Formula  Symmetry  Method  Result  measured
AlBiO3  Pcca  Boltzmann equation in r²SCAN  ratio of coherence conductivity κc to total lattice thermal conductivity κL at 300 K (BTE with the r2SCAN functional) 10.69 %; anisotropy factor κ_lat(max)/κ_lat(min) at T = 300 K from the BTE with the r2SCAN meta-GGA 2.16; lowest principal lattice thermal conductivity at 300 K from the phonon Boltzmann equation with r2SCAN force constants 2.72 W/(m K); r2SCAN BTE mode-averaged phonon linewidth normalized by frequency at 300 K 2.11 %; lattice thermal conductivity (κxx + κyy + κzz)/3 at 300 K in r2SCAN 4.38 W/(m K)  -
Pb2SeS  R-3m  Boltzmann equation in r²SCAN+rVV10  ratio of coherence conductivity κc to total lattice thermal conductivity κL at 300 K (BTE with the r2SCAN functional) 17.60 %; anisotropy factor κ_lat(max)/κ_lat(min) at T = 300 K from the BTE with the r2SCAN meta-GGA 1.05; lowest principal lattice thermal conductivity at 300 K from the phonon Boltzmann equation with r2SCAN force constants 1.35 W/(m K); r2SCAN BTE mode-averaged phonon linewidth normalized by frequency at 300 K 7.59 %; BTE-calculated mean phonon thermal conductivity κph at 300 K using the r²SCAN functional 1.37 W/(m K)  -
NiRb2P2  Cmcm  Boltzmann equation in r²SCAN+rVV10  ratio of coherence conductivity κc to total lattice thermal conductivity κL at 300 K (BTE with the r2SCAN functional) 7.00 %; anisotropy factor κ_lat(max)/κ_lat(min) at T = 300 K from the BTE with the r2SCAN meta-GGA 1.93; lowest principal lattice thermal conductivity at 300 K from the phonon Boltzmann equation with r2SCAN force constants 0.95 W/(m K); r2SCAN BTE mode-averaged phonon linewidth normalized by frequency at 300 K 2.40 %; average lattice thermal conductivity at 300 K (r2SCAN+rVV10) 1.32 W/(m K)  -
AlInCdTe4  I-4  Boltzmann equation in r²SCAN+rVV10  ratio of coherence conductivity κc to total lattice thermal conductivity κL at 300 K (BTE with the r2SCAN functional) 1.14 %; anisotropy factor κ_lat(max)/κ_lat(min) at T = 300 K from the BTE with the r2SCAN meta-GGA 1.05; lowest principal lattice thermal conductivity at 300 K from the phonon Boltzmann equation with r2SCAN force constants 2.84 W/(m K); r2SCAN BTE mode-averaged phonon linewidth normalized by frequency at 300 K 0.99 %; BTE-calculated mean phonon thermal conductivity κph at 300 K using the r²SCAN functional 2.93 W/(m K)  -
TiLaSbO6  P312  Boltzmann equation in r²SCAN  ratio of coherence conductivity κc to total lattice thermal conductivity κL at 300 K (BTE with the r2SCAN functional) 5.00 %; anisotropy factor κ_lat(max)/κ_lat(min) at T = 300 K from the BTE with the r2SCAN meta-GGA 1.24; lowest principal lattice thermal conductivity at 300 K from the phonon Boltzmann equation with r2SCAN force constants 4.27 W/(m K); r2SCAN BTE mode-averaged phonon linewidth normalized by frequency at 300 K 2.00 %; lattice thermal conductivity (κxx + κyy + κzz)/3 at 300 K in r2SCAN 4.95 W/(m K)  -
Ruddlesden–Popper Zr2Ba3O7  -  Boltzmann equation in r²SCAN  ratio of coherence conductivity κc to total lattice thermal conductivity κL at 300 K (BTE with the r2SCAN functional) 14.27 %; anisotropy factor κ_lat(max)/κ_lat(min) at T = 300 K from the BTE with the r2SCAN meta-GGA 1.81; lowest principal lattice thermal conductivity at 300 K from the phonon Boltzmann equation with r2SCAN force constants 2.03 W/(m K); r2SCAN BTE mode-averaged phonon linewidth normalized by frequency at 300 K 4.46 %; BTE-calculated mean phonon thermal conductivity κph at 300 K using the r²SCAN functional 3.12 W/(m K); mean phonon thermal conductivity κph at 300 K and 20 nm grain size calculated with the r2SCAN functional 2.15 W/(m K)  -
AlInAg2Se4  I-4  Boltzmann equation in r²SCAN+rVV10  ratio of coherence conductivity κc to total lattice thermal conductivity κL at 300 K (BTE with the r2SCAN functional) 24.00 %; anisotropy factor κ_lat(max)/κ_lat(min) at T = 300 K from the BTE with the r2SCAN meta-GGA 1.21; lowest principal lattice thermal conductivity at 300 K from the phonon Boltzmann equation with r2SCAN force constants 0.44 W/(m K); r2SCAN BTE mode-averaged phonon linewidth normalized by frequency at 300 K 6.10 %; BTE-calculated mean phonon thermal conductivity κph at 300 K using the r²SCAN functional 0.50 W/(m K)  -
TaBa3As3O  Pnma  Boltzmann equation in r²SCAN+rVV10  ratio of coherence conductivity κc to total lattice thermal conductivity κL at 300 K (BTE with the r2SCAN functional) 6.48 %; anisotropy factor κ_lat(max)/κ_lat(min) at T = 300 K from the BTE with the r2SCAN meta-GGA 2.33; lowest principal lattice thermal conductivity at 300 K from the phonon Boltzmann equation with r2SCAN force constants 1.13 W/(m K); r2SCAN BTE mode-averaged phonon linewidth normalized by frequency at 300 K 1.27 %; BTE-calculated mean phonon thermal conductivity κph at 300 K using the r²SCAN functional 2.00 W/(m K)  -
CrRa5N5  C2/m  Boltzmann equation in r²SCAN+rVV10  ratio of coherence conductivity κc to total lattice thermal conductivity κL at 300 K (BTE with the r2SCAN functional) 6.09 %; anisotropy factor κ_lat(max)/κ_lat(min) at T = 300 K from the BTE with the r2SCAN meta-GGA 2.53; lowest principal lattice thermal conductivity at 300 K from the phonon Boltzmann equation with r2SCAN force constants 1.10 W/(m K); r2SCAN BTE mode-averaged phonon linewidth normalized by frequency at 300 K 2.53 %; average lattice thermal conductivity at 300 K (r2SCAN+rVV10) 2.13 W/(m K)  -
Ca2V2O7  C2/m  Boltzmann equation in r²SCAN  ratio of coherence conductivity κc to total lattice thermal conductivity κL at 300 K (BTE with the r2SCAN functional) 11.96 %; κph anisotropy (most conductive over least conductive direction) at T = 300 K in r2SCAN 1.33; lowest directional κL at 300 K (r2SCAN) 3.14 W/(m K); mean fractional phonon linewidth ⟨Γ/ω⟩ at T = 300 K from r²SCAN 3.3 %; BTE-calculated mean phonon thermal conductivity κph at 300 K using the r²SCAN functional 3.62 W/(m K)  -
ZrY2O5  Pnma  Boltzmann equation in r²SCAN  ratio of coherence conductivity κc to total lattice thermal conductivity κL at 300 K (BTE with the r2SCAN functional) 10.01 %; anisotropy factor κ_lat(max)/κ_lat(min) at T = 300 K from the BTE with the r2SCAN meta-GGA 1.31; lowest principal lattice thermal conductivity at 300 K from the phonon Boltzmann equation with r2SCAN force constants 5.85 W/(m K); r2SCAN BTE mode-averaged phonon linewidth normalized by frequency at 300 K 1.91 %; lattice thermal conductivity (κxx + κyy + κzz)/3 at 300 K in r2SCAN 6.76 W/(m K)  -
cristobalite-like germanium diselenide  I-42d  Boltzmann equation in r²SCAN+rVV10  ratio of coherence conductivity κc to total lattice thermal conductivity κL at 300 K (BTE with the r2SCAN functional) 2.00 %; anisotropy factor κ_lat(max)/κ_lat(min) at T = 300 K from the BTE with the r2SCAN meta-GGA 1.57; lowest principal lattice thermal conductivity at 300 K from the phonon Boltzmann equation with r2SCAN force constants 3.02 W/(m K); r2SCAN BTE mode-averaged phonon linewidth normalized by frequency at 300 K 0.90 %; BTE-calculated mean phonon thermal conductivity κph at 300 K using the r²SCAN functional 3.60 W/(m K)  -
TaMgLaCaO6  Pc  Boltzmann equation in r²SCAN  ratio of coherence conductivity κc to total lattice thermal conductivity κL at 300 K (BTE with the r2SCAN functional) 14.33 %; anisotropy factor κ_lat(max)/κ_lat(min) at T = 300 K from the BTE with the r2SCAN meta-GGA 1.23; lowest principal lattice thermal conductivity at 300 K from the phonon Boltzmann equation with r2SCAN force constants 3.00 W/(m K); r2SCAN BTE mode-averaged phonon linewidth normalized by frequency at 300 K 2.65 %; lattice thermal conductivity (κxx + κyy + κzz)/3 at 300 K in r2SCAN 3.36 W/(m K)  -
HgB4O7 (mercury tetraborate)  Pmn21  Boltzmann equation in r²SCAN  ratio of coherence conductivity κc to total lattice thermal conductivity κL at 300 K (BTE with the r2SCAN functional) 6.23 %; anisotropy factor κ_lat(max)/κ_lat(min) at T = 300 K from the BTE with the r2SCAN meta-GGA 2.11; lowest principal lattice thermal conductivity at 300 K from the phonon Boltzmann equation with r2SCAN force constants 4.44 W/(m K); r2SCAN BTE mode-averaged phonon linewidth normalized by frequency at 300 K 1.16 %; lattice thermal conductivity (κxx + κyy + κzz)/3 at 300 K in r2SCAN 7.33 W/(m K)  -
GaBiTeO6  P312  Boltzmann equation in r²SCAN  ratio of coherence conductivity κc to total lattice thermal conductivity κL at 300 K (BTE with the r2SCAN functional) 4.45 %; anisotropy factor κ_lat(max)/κ_lat(min) at T = 300 K from the BTE with the r2SCAN meta-GGA 1.28; lowest principal lattice thermal conductivity at 300 K from the phonon Boltzmann equation with r2SCAN force constants 4.72 W/(m K); r2SCAN BTE mode-averaged phonon linewidth normalized by frequency at 300 K 1.64 %; lattice thermal conductivity (κxx + κyy + κzz)/3 at 300 K in r2SCAN 5.59 W/(m K)  -
Cd3BeTe4  P-43m  Boltzmann equation in r²SCAN+rVV10  ratio of coherence conductivity κc to total lattice thermal conductivity κL at 300 K (BTE with the r2SCAN functional) 2.33 %; anisotropy factor κ_lat(max)/κ_lat(min) at T = 300 K from the BTE with the r2SCAN meta-GGA 1.00; lowest principal lattice thermal conductivity at 300 K from the phonon Boltzmann equation with r2SCAN force constants 4.49 W/(m K); r2SCAN BTE mode-averaged phonon linewidth normalized by frequency at 300 K 1.24 %; BTE-calculated mean phonon thermal conductivity κph at 300 K using the r²SCAN functional 4.49 W/(m K)  -
PdTeICl  P-1  Boltzmann equation in r²SCAN+rVV10  ratio of coherence conductivity κc to total lattice thermal conductivity κL at 300 K (BTE with the r2SCAN functional) 6.00 %; anisotropy factor κ_lat(max)/κ_lat(min) at T = 300 K from the BTE with the r2SCAN meta-GGA 3.71; lowest directional κL at 300 K (r2SCAN+vdW) 0.86 W/(m K); mean phonon Γ/ω (r2SCAN+vdW, 300 K) 2.0 %; BTE-calculated mean phonon thermal conductivity κph at 300 K using the r²SCAN functional 2.01 W/(m K)  -
Ba4Zr3O10  I4/mmm  Boltzmann equation in r²SCAN  ratio of coherence conductivity κc to total lattice thermal conductivity κL at 300 K (BTE with the r2SCAN functional) 18.35 %; anisotropy factor κ_lat(max)/κ_lat(min) at T = 300 K from the BTE with the r2SCAN meta-GGA 1.70; lowest principal lattice thermal conductivity at 300 K from the phonon Boltzmann equation with r2SCAN force constants 2.08 W/(m K); r2SCAN BTE mode-averaged phonon linewidth normalized by frequency at 300 K 4.94 %; lattice thermal conductivity (κxx + κyy + κzz)/3 at 300 K in r2SCAN 3.05 W/(m K)  -
Ga4GeSb2Se  I-42m  Boltzmann equation in r²SCAN  ratio of coherence conductivity κc to total lattice thermal conductivity κL at 300 K (BTE with the r2SCAN functional) 1.26 %; anisotropy factor κ_lat(max)/κ_lat(min) at T = 300 K from the BTE with the r2SCAN meta-GGA 1.10; lowest principal lattice thermal conductivity at 300 K from the phonon Boltzmann equation with r2SCAN force constants 8.21 W/(m K); r2SCAN BTE mode-averaged phonon linewidth normalized by frequency at 300 K 0.90 %; BTE-calculated mean phonon thermal conductivity κph at 300 K using the r²SCAN functional 8.76 W/(m K)  -
Y6Ca2RaO12  P-6  Boltzmann equation in r²SCAN  ratio of coherence conductivity κc to total lattice thermal conductivity κL at 300 K (BTE with the r2SCAN functional) 13.67 %; r2SCAN BTE mode-averaged phonon linewidth normalized by frequency at 300 K 2.97 %; lattice thermal conductivity (κxx + κyy + κzz)/3 at 300 K in r2SCAN 3.94 W/(m K)  -
monoclinic zirconia  P21/c  Boltzmann equation in r²SCAN  ratio of coherence conductivity κc to total lattice thermal conductivity κL at 300 K (BTE with the r2SCAN functional) 4.36 %; anisotropy factor κ_lat(max)/κ_lat(min) at T = 300 K from the BTE with the r2SCAN meta-GGA 1.34; lowest principal lattice thermal conductivity at 300 K from the phonon Boltzmann equation with r2SCAN force constants 8.69 W/(m K); r2SCAN BTE mode-averaged phonon linewidth normalized by frequency at 300 K 1.59 %; BTE-calculated mean phonon thermal conductivity κph at 300 K using the r²SCAN functional 10.26 W/(m K)  thermal conductivity 7.1 W/(m K) (monoclinic, ceramic, 298 K, undoped)
orthorhombic calcium stannate  -  Boltzmann equation in r²SCAN  ratio of coherence conductivity κc to total lattice thermal conductivity κL at 300 K (BTE with the r2SCAN functional) 7.86 %; anisotropy factor κ_lat(max)/κ_lat(min) at T = 300 K from the BTE with the r2SCAN meta-GGA 1.07; lowest principal lattice thermal conductivity at 300 K from the phonon Boltzmann equation with r2SCAN force constants 6.58 W/(m K); mean fractional phonon linewidth ⟨Γ/ω⟩ at T = 300 K from r²SCAN 2.0 %; BTE-calculated mean phonon thermal conductivity κph at 300 K using the r²SCAN functional 6.86 W/(m K)  thermal conductivity 0.0327 W/(cm K) (ceramic, 318.7 K, sample density 5.08 g/cm3, water absorption 0.57%, longitudinal heat flow)
V4YGd3O16  C222  Boltzmann equation in r²SCAN  ratio of coherence conductivity κc to total lattice thermal conductivity κL at 300 K (BTE with the r2SCAN functional) 9.00 %; r2SCAN BTE mode-averaged phonon linewidth normalized by frequency at 300 K 2.20 %  -
chalcopyrite magnesium silicon phosphide  -  Boltzmann equation in r²SCAN  ratio of coherence conductivity κc to total lattice thermal conductivity κL at 300 K (BTE with the r2SCAN functional) 0.86 %; anisotropy factor κ_lat(max)/κ_lat(min) at T = 300 K from the BTE with the r2SCAN meta-GGA 1.02; lowest principal lattice thermal conductivity at 300 K from the phonon Boltzmann equation with r2SCAN force constants 26.03 W/(m K); r2SCAN BTE mode-averaged phonon linewidth normalized by frequency at 300 K 0.58 %; BTE-calculated mean phonon thermal conductivity κph at 300 K using the r²SCAN functional 26.44 W/(m K); mean phonon thermal conductivity κph at 300 K and 20 nm grain size calculated with the r2SCAN functional 5.7 W/(m K)  -
CsV3O8  P21/m  Boltzmann equation in r²SCAN+rVV10  ratio of coherence conductivity κc to total lattice thermal conductivity κL at 300 K (BTE with the r2SCAN functional) 14.33 %; anisotropy factor κ_lat(max)/κ_lat(min) at T = 300 K from the BTE with the r2SCAN meta-GGA 2.39; lowest principal lattice thermal conductivity at 300 K from the phonon Boltzmann equation with r2SCAN force constants 1.11 W/(m K); r2SCAN BTE mode-averaged phonon linewidth normalized by frequency at 300 K 2.33 %; average lattice thermal conductivity at 300 K (r2SCAN+rVV10) 2.01 W/(m K)  -
BiSb (bismuth antimonide)  R3m  Boltzmann equation in r²SCAN+rVV10  ratio of coherence conductivity κc to total lattice thermal conductivity κL at 300 K (BTE with the r2SCAN functional) 0.68 %; mean phonon Γ/ω (r2SCAN+vdW, 300 K) 1.0 %  -
NaInSe2  R-3m  Boltzmann equation in r²SCAN  ratio of coherence conductivity κc to total lattice thermal conductivity κL at 300 K (BTE with the r2SCAN functional) 9.39 %; anisotropy factor κ_lat(max)/κ_lat(min) at T = 300 K from the BTE with the r2SCAN meta-GGA 2.05; lowest principal lattice thermal conductivity at 300 K from the phonon Boltzmann equation with r2SCAN force constants 1.13 W/(m K); r2SCAN BTE mode-averaged phonon linewidth normalized by frequency at 300 K 3.62 %; lattice thermal conductivity (κxx + κyy + κzz)/3 at 300 K in r2SCAN 1.92 W/(m K)  -
Cu2ZnSiSe2S2  C2  Boltzmann equation in r²SCAN  ratio of coherence conductivity κc to total lattice thermal conductivity κL at 300 K (BTE with the r2SCAN functional) 1.71 %; anisotropy factor κ_lat(max)/κ_lat(min) at T = 300 K from the BTE with the r2SCAN meta-GGA 1.05; lowest principal lattice thermal conductivity at 300 K from the phonon Boltzmann equation with r2SCAN force constants 5.56 W/(m K); r2SCAN BTE mode-averaged phonon linewidth normalized by frequency at 300 K 2.43 %; BTE-calculated mean phonon thermal conductivity κph at 300 K using the r²SCAN functional 5.69 W/(m K)  -
OsSr2H6  Fm-3m  Boltzmann equation in r²SCAN  ratio of coherence conductivity κc to total lattice thermal conductivity κL at 300 K (BTE with the r2SCAN functional) 1.12 %; anisotropy factor κ_lat(max)/κ_lat(min) at T = 300 K from the BTE with the r2SCAN meta-GGA 1.00; lowest principal lattice thermal conductivity at 300 K from the phonon Boltzmann equation with r2SCAN force constants 13.80 W/(m K); mean fractional phonon linewidth ⟨Γ/ω⟩ at T = 300 K from r²SCAN 2.3 %; lattice thermal conductivity (κxx + κyy + κzz)/3 at 300 K in r2SCAN 13.8 W/(m K)  -
Ta2S9  P-1  Boltzmann equation in r²SCAN+rVV10  ratio of coherence conductivity κc to total lattice thermal conductivity κL at 300 K (BTE with the r2SCAN functional) 4.81 %; anisotropy factor κ_lat(max)/κ_lat(min) at T = 300 K from the BTE with the r2SCAN meta-GGA 8.78; lowest principal lattice thermal conductivity at 300 K from the phonon Boltzmann equation with r2SCAN force constants 0.80 W/(m K); r2SCAN BTE mode-averaged phonon linewidth normalized by frequency at 300 K 1.73 %; BTE-calculated mean phonon thermal conductivity κph at 300 K using the r²SCAN functional 3.01 W/(m K)  -
SnRa2  Pnma  Boltzmann equation in r²SCAN  ratio of coherence conductivity κc to total lattice thermal conductivity κL at 300 K (BTE with the r2SCAN functional) 11.41 %; κph anisotropy (most conductive over least conductive direction) at T = 300 K in r2SCAN 1.15; lowest directional κL at 300 K (r2SCAN) 0.56 W/(m K); mean fractional phonon linewidth ⟨Γ/ω⟩ at T = 300 K from r²SCAN 2.9 %; BTE-calculated mean phonon thermal conductivity κph at 300 K using the r²SCAN functional 0.61 W/(m K)  -
orthorhombic Sr2Si  Pnma  Boltzmann equation in r²SCAN  ratio of coherence conductivity κc to total lattice thermal conductivity κL at 300 K (BTE with the r2SCAN functional) 9.00 %; κph anisotropy (most conductive over least conductive direction) at T = 300 K in r2SCAN 1.18; lowest directional κL at 300 K (r2SCAN) 1.40 W/(m K); mean fractional phonon linewidth ⟨Γ/ω⟩ at T = 300 K from r²SCAN 2.2 %; BTE-calculated mean phonon thermal conductivity κph at 300 K using the r²SCAN functional 1.53 W/(m K)  -